Simulation summary

We ran r2SCAN + T-matrix and Boltzmann transport on Co substituting for Ge (Co_Ge) in zinc-blende Ge0.5Si0.5 in F-43m (ordered approximant, net defect charge -1 e, 1×10²⁶ defects/m³, e-ph scattering omitted) (remark: this method missed its lab check on dopants that give free carriers; rough, as its electronic state depends on the k-points; the real, disordered material conducts heat much less well; rough, as its distortion may be an artifact of one k-point) and found that its average phonon-defect scattering rate at 0.5 THz due to the mass difference only is 0.00034 ns⁻¹, its average phonon-defect scattering rate at 1 THz due to the mass difference only is 0.0058 ns⁻¹, its average phonon-defect scattering rate at 1.5 THz due to the mass difference only is 0.033 ns⁻¹, its average phonon-defect scattering rate at 2 THz due to the mass difference only is 0.14 ns⁻¹, its average phonon-defect scattering rate at 3 THz due to the mass difference only is 1.9 ns⁻¹ and its average phonon-defect scattering rate at 4 THz due to the mass difference only is 4.4 ns⁻¹.